Zn5S2SeTe2 (C2221) by MACE-MPA-0 (machine-learned potential) → E_form -0.6 eV/atom
gallium aluminum nitride GaAl5N6 (Cm) by PBEsol (remark: doubtful: it includes the strain energy of another functional's geometry) → E_form -1.3 eV/atom
zinc-blende Si0.5Ge0.5 by SevenNet-l3i5 (machine-learned potential) → E_form 0.0 eV/atom
tin lanthanum niobium oxide Sn2LaNbO6 (Fm-3m) by SevenNet-l3i5 (machine-learned potential) → E_form -1.9 eV/atom
ZnMnSeTe (R-3m), ferromagnetic by r²SCAN (remark: doubtful: it includes the strain energy of another functional's geometry) → E_form -0.4 eV/atom
ordered Mg0.25Zn0.75O (Pmc21), ordered Pmc21 structure with 42% unlike-atom pairs by PBE → E_form -1.7 eV/atom
ordered Bi2Se0.75S0.25 (P3m1) by MS2 (remark: doubtful: it includes the strain energy of another functional's geometry) → E_form -0.1 eV/atom
praseodymium manganese arsenide PrMn3As2 (P6/mmm) by PBE → E_form -0.4 eV/atom